First-principles data

Compound & Symmetry & Case & Functional & Remark & WF [eV] \\
\hline
HfZrV$_2$S$_8$ & C2/m, No. 12 & 2D sheet, 1 layer & DFT (LDA) & - & 6.1 \\
Sc$_2$NiAl$_4$Si$_2$ & - & (001) surface slab, about 9 Å thick (on the ordered crystal's own axes) & DFT-PBEsol & - & 3.3 \\
(100)-oriented Hf$_5$TiN$_5$ surface & C2/m, No. 12 & 4.7 Å film & hybrid DFT (HSE06) & - & 3.3 \\
(110)-oriented IrPt$_8$ surface & I4/mmm, No. 139 & 11.7 Å film & DFT (r2SCAN) & - & 5.7 \\
(100)-oriented Cu$_5$Sn surface & Cmmm, No. 65 & 3.8 Å film & DFT-PBEsol & - & 4.4 \\
LaRhSn2 & Cmcm & (100) surface, 6.8 Å film & DFT (r2SCAN) & - & 3.7 \\
(110)-oriented HfPd$_2$Ag surface & P4/mmm, No. 123 & 4.8 Å film & DFT (LDA) & - & 4.4 \\
Pd8Cu & I4/mmm & (110) surface, 5.8 Å film & DFT (r2SCAN) & - & 5.1 \\
ordered W$_{0.5}$Mo$_{0.5}$ & - & (100) surface slab, about 8 Å thick, with Ru for the outermost Mo & TASK & - & 3.4 \\
La2InGa & P4/mmm & (110) surface, 10.7 Å film & hybrid DFT (HSE06) & - & 2.9 \\
(010)-oriented Mg$_8$Ag$_2$In surface & Imm2, No. 44 & 7.1 Å film & DFT-PBEsol & - & 3.6 \\
(0001)-oriented VRu$_3$ surface & P6$_3$/mmc, No. 194 & 4.2 Å film & DFT (r2SCAN) & - & 4.7 \\
(110)-oriented Sc$_2$NiAg surface & P4/mmm, No. 123 & 6.7 Å film & BEEF-vdW & - & 3.5 \\
La2ScTiO6 & P21/c & (010) surface, 8.5 Å film & DFT-PBEsol & - & 2.6 \\
(10$\bar{1}$1)-oriented FeRh$_4$Si$_2$ surface & R$\bar{3}$m, No. 166 & 10.4 Å film & DFT (r2SCAN) & - & 4.4 \\
(110)-oriented Sc$_4$Ni$_2$GaGe$_4$ surface & C2/m, No. 12 & 7.6 Å film & DFT-PBEsol & - & 3.4 \\
Sr2MgAu & - & (110) film, about 8 Å thick (on the ordered crystal's own axes), with Pt for the outermost Au & DFT (LDA) & - & 2.9 \\
UB$_2$O$_6$ & - & silicon substitutional on boron in a sheet, 1 in 6 & DFT-PBEsol & - & 4.9 \\
(100)-oriented Sc$_2$Au$_2$Zn$_3$ surface & C2/m, No. 12 & 13.2 Å film & r2SCAN+rVV10 & - & 3.8 \\
(10$\bar{1}$0)-oriented La$_3$NiIn$_3$Ge$_2$ surface & P$\bar{6}$2m, No. 189 & 6.5 Å film & optB88-vdW & - & 2.8 \\
(110)-oriented Ba$_4$CaAg surface & P4/mmm, No. 123 & 5.8 Å film & r2SCAN+SOC & - & 2.3 \\
(11$\bar{2}$0)-oriented Ti$_2$CSb surface & R$\bar{3}$m, No. 166 & 6.4 Å film & rev-vdW-DF2 & - & 4.0 \\
B2PSb & R3m & (11-20) surface, 5.2 Å film & DFT (LDA) & doubtful & 5.5 \\
Mg3Zn2 & Immm & (100) surface, 4.4 Å film & MS0 & - & 3.7 \\
(110)-oriented TaRhAl$_2$ surface & P4/mmm, No. 123 & 4.1 Å film & SOGGA & - & 4.3 \\
In2PSb & P21/m & (010) surface, 8.3 Å film & DFT (r2SCAN) & - & 4.4 \\
ZrPd$_2$Al$_5$ & - & (100) surface slab, about 10 Å thick (on the ordered crystal's own axes), with Cd for the outermost Al & HISS & - & 4.4 \\
Mg$_2$MnI$_6$ & - & neutral iodine vacancy in a sheet, 36-atom cell & DFT (r2SCAN) & - & 3.2 \\
(110)-oriented BaAg$_2$Sb$_2$ surface & P4/nmm, No. 129 & 9.5 Å film & DFT (r2SCAN) & - & 4.1 \\
MnAsSe$_4$ & - & 2D sheet & DFT (r2SCAN) & - & 5.5 \\
(001)-oriented HfFeGe surface & I4/mmm, No. 139 & 6.6 Å film & optB86b-vdW & doubtful & 3.6 \\
(010)-oriented Ru$_2$CoNiGe$_4$ surface & Cm, No. 8 & 7.5 Å film & DFT-PBEsol & - & 4.7 \\